First-principles data

2H-VS2 (P63/mmc) | r2SCAN+rVV10 | volume per atom 18 Å³/atom
MgZn2Se3 (Cmc2_1) | HSEsol | volume per atom 24 Å³/atom
NaRh5P3 (P4/nmm), compare: mixture | RPBE | volume V from the Hammer–Hansen–Nørskov functional (RPBE) 15.76 Å³/atom | RPBE formation energy -0.692 eV atom⁻¹
Sn3I4Br2 (Fddd) | r2SCAN+rVV10 | magnetic moment per atom 0.0 μB/atom
BaGeSi5N8 (Cm), substitutional B on the Si site (B_Si) | the study of a defect (r2SCAN, against HSE06's band edges) | dopant defect formation energy with EF at the centre of the gap 0.52 eV
Na2Ti4O9 (sodium tetratitanate) (C2/m) | DFT (r2SCAN) | calculated density 3.63 g/cm³ | ΔE vs. competing phases 14 meV atom⁻¹ | cohesion energy 6.17 eV atom⁻¹
BiSb3S6 (P2_1/m) | r2SCAN+rVV10 | static relative permittivity εr screening a point charge 57.2
Hf10C6As5 (P63/mmc), (0001) surface | DFT (r2SCAN) | surface energy 0.2 J/m^2
Sr2Pa2O7 (P2_1) | DFT (r2SCAN) | magnetic moment per atom 0.0 μB/atom
Tb2Tc3Ga (P6_3/mmc) | DFT (r2SCAN) | ΔHf -0.4 eV atom⁻¹
Ti7V2TlSnC8 (P3m1) | DFT (r2SCAN) | volume per atom 12 Å³/atom
BeAl2SiN4 (Pmn2_1) | DFT (r2SCAN) | incompressibility 218 GPa